rhombohedral ErCuOS in R$\bar{3}$m; DFT (r2SCAN); bulk elastic modulus 127 GPa
monoclinic magnesium scandium gallium oxide (MgScGaO$_4$) in P2/m; DFT (r2SCAN); density 4.29 g/cm³; E$_{hull}$ (compound itself excluded from the hull) 27 meV atom⁻¹; cohesion energy 5.82 eV atom⁻¹
rhombohedral NdAlO$_3$; DFT (r2SCAN); bulk elastic modulus 207 GPa
Sr4Zr3Ti3O16 in C2, (001) surface; DFT (r2SCAN); surface energy σ 0.98 J/m2